half-Heusler PdMgSb
functional: RPBE
RPBE ΔE_ads(*O): 0.32 eV